Computed values

Formula; Space group; Case; Method; Remark; Result
β-ZrF4(100) with one added ZrF4 unit; -; added Zr atom (originally bonded to 6 F) carrying 3 CH3 (the surface has 3 F fewer), 1.54 nm² cell; r2SCAN+rVV10; -; "Zr Bader charge 2.36 e; sum of the Bader charges of the ligands -1.49 e; outward shift of the Zr atom 0.92 Å; length of the shortest bond between Zr and a surface atom 2.20 Å; number of remaining Zr–surface bonds 2"
tetragonal BaTiO3; P4mm; Zr dopant on a Ti site; DFT-r2SCAN; the perfect host is probably unstable at 0 K; Bader charge of the Zr atom in charge state 0 2.61 e
β-phase ZrF4(-111); -; top Zr atom (originally bonded to 6 F) carrying 1 hfac (the surface has 1 F fewer), lateral cell area of 1.80 nm²; r2SCAN+rVV10; -; "Zr Bader charge 2.87 e; sum of the Bader charges of the ligands -0.65 e; outward shift of the Zr atom 0.11 Å; length of the shortest bond between Zr and a surface atom 2.12 Å; number of remaining Zr–surface bonds 4"
tungstenite (WS2); P63/mmc; Zr dopant on a W site; r2SCAN+rVV10; -; "Bader charge of the Zr atom in charge state 0 1.87 e; Bader charge of the Zr atom in charge state -1 1.85 e; Bader charge of the Zr atom in charge state -2 1.82 e"